monoclinic O2Zr in P21/c, H_O defect, threefold-coordinated O site, -1 charge state by PBEsol (remark: rough, as an atom is too loosely held to be harmonic; sensitive to a small gap between the defect's levels) -> radial force constant of the shortest H–Zr pair 2.1 eV/Å², H–Zr stretching force constant for the 2nd nearest Zr atom 2.0 eV/Å², H–Zr bond-stretching force constant k (3rd closest Zr atom) 1.0 eV/Å², radial force constant of the shortest H–O pair 1.4 eV/Å², H–O stretching force constant for the 2nd nearest O atom 0.8 eV/Å²